DFT results

Q: What does r2SCAN meta-GGA give for an isolated [001] wire in vacuum, 0.93 nm in diameter, of zirconium disilicide in Cmcm (Zr5Si10 per period, 15 atoms in total) (remark: partly reconstructed from the ideal cut; magnetic here, unlike the bulk, perhaps spuriously)?
A: The largest local magnetic moment on any atom is 0.38 μB, the minimum local magnetic moment (negative if antiparallel to the largest) is -0.02 μB and the summed site magnetic moments Σm_i per 15-atom cell is 0.44 μB.

Task: estimate the DD-r²SCAN result for a Ti vacancy (V_Ti) in antiferrodistortive strontium titanate (spin magnetic moments of 0 and 1 μB in charge states -2 and -3, respectively, metastable in charge state -2) (remark: one charge is never the lowest (negative U); depends on the cell's size; may include a distortion of the host itself; from an extrapolated curve; such values missed their lab check).
Answer: ΔE_rel at q = -2, initial geometry q = -3 3.80 eV and ΔE_rel at q = -3, initial geometry q = -2 4.15 eV

Task: estimate the r²SCAN-D4/SMD//B3LYP-D4 with no outer waters and a literature proton hydration energy result for the aqueous equilibrium [Sn(C3H3O4)(H2O)3]⁺ ⇌ [Sn(C3H2O4)(H2O)2] + H2O + H⁺ (ligand, in any protonation state: malonate) (remark: the same calculation in ωB97M-V/SMD missed its lab check; the method's mean absolute error on like measurements is 4.0 log units).
Answer: acid dissociation constant (pKa) at 25 °C -1.4

Task: estimate the TASK result for Mg_In defect near the interface between amorphous HfO2 and the amorphous In3GaZn2O8 beneath it (1.1 Å from interface 2 in a-In3GaZn2O8, coordinated by 6 O) (remark: one site in one model; a metastable level in HSE06; the glass itself may hold the carrier; involves a charge at which the stack's own anions bond to each other; not converged with the cell's size; the same calculation in HSE06 missed its lab check).
Answer: (+1/0) charge transition level above the VBM of amorphous In3GaZn2O8 0.42 eV

Task: estimate the r²SCAN+rVV10//rev-vdW-DF2 result for the reaction N2O* → NO* + N* on Mo(110) precovered with 1.7 PhEt per nm² (1.75 nm² cell, PhEt: ethylbenzene) (remark: the same calculation in rev-vdW-DF2 missed its lab check on clean surfaces' barriers; the search may have missed a lower arrangement of the layer).
Answer: ETS − E(separately adsorbed products) 2.90 eV and apparent activation energy relative to the gas-phase reactant -2.68 eV

Task: estimate the r²SCAN on HSE06 geometries result for the Ga–Ga complex (Ga_Al–Ga_Al) in corundum (alumina) (charge +1, spin 1/2, about C1 symmetry, nucleus: Ga with 5 O at 1.84 to 2.04 Å, part of the defect, 2.39 Å from the atom with the most spin).
Answer: nuclear quadrupole coupling constant (NQCC) of gallium-69 22.5 MHz and net spin within the atom's Voronoi cell 0.000 electrons

Task: estimate the optB88-vdW//rev-vdW-DF2 result for H atom transfer from adsorbed CH3CCH to the Al-terminated Ni2Al3(10-11) surface, leaving CH2CCH* (remark: the same calculation in rev-vdW-DF2 missed its lab check).
Answer: forward activation barrier from the adsorbed reactant 1.16 eV and apparent activation energy relative to the gas-phase reactant -1.55 eV

Task: estimate the r²SCAN on HSE06 geometries result for the vacancy–Mn complex (V_Ga–Mn_Ga) in gallium nitride (charge +1, spin 2, about C1 symmetry, nucleus: N with 3 Ga at 1.93 Å, 3.89 Å from the atom with the most spin) (remark: a state with opposed spins is lower; the ground state is unsure).
Answer: ¹⁴N nuclear quadrupole coupling constant 3.60 MHz and net spin within the atom's Voronoi cell 0.772 electrons

Q: What does RPBE give for Si dangling-bond defect of the Si_2O≡Si type near the interface of Al2O3 on Si(001) (0.6 Å into the Si from interface 1, the upper (001) face of Si against Al2O3, total charge 0, reaction: Si-H + HCl → Si-Cl + H2) (remark: one path at one site in one model; not checked against measurements)?
A: The asymptotic reaction energy (separated reactants to separated products) is 0.28 eV.

Q: What does r²SCAN on HSE06 geometries give for the Li–Ga complex (Li_Mg–Ga_Mg) in magnesium oxide (charge -1, spin 1/2, about C2v symmetry, nucleus: O with 5 Mg at 2.05 to 2.12 Å and 1 Ga at 2.18 Å, 2.18 Å from the atom with the most spin, mean of 2 alike) (remark: this charge is never the stable one; in a test radical the isotropic part was over 25% off the all-electron value)?
A: The ¹⁷O isotropic hyperfine coupling constant is -121 MHz and the uniaxial hyperfine constant b of the oxygen-17 nucleus (A∥ = a + 2b) is -10.4 MHz.

Q: What does HSE06 on r²SCAN geometries give for W-doped MgZnO2 (Pmc2₁), 6.25% W_Zn, 1.3×10²¹ cm⁻³ (ordered alloy, periodic array of neutral dopants, at the undoped r2SCAN lattice, site symmetry 1, no spin-orbit coupling) (remark: not checked against measurements; another form is close in energy, and other methods may prefer it)?
A: The computed gap between occupied and unoccupied bands of the doped supercell at the sampled k-points is 1.555 eV.

Task: estimate the r2SCAN meta-GGA result for Ag impurity at the hcp Ru (11-22)[1-100] symmetric tilt GB (segregant areal density 1.06 nm^-2) (remark: this method missed its lab check).
Answer: E_seg at the most stable site (reference: most stable site in bulk Ru, negative = bound) -0.47 eV